Simulation summary

Compound & Theory & Fe–As nearest-neighbor distance [angstrom] & Fe–Te nearest-neighbor distance [angstrom] \\
\hline
arsenopyrite-type FeAsTe & DFT (r2SCAN) & 2.32 & 2.57 \\